Simulation summary

With HSE06, we obtain for a (101) film of Nb2Pt (about 12 Å thick, with Ta for the outermost Nb) a density of states within about 0.2 eV of the Fermi energy of 0.789 states/eV per atom.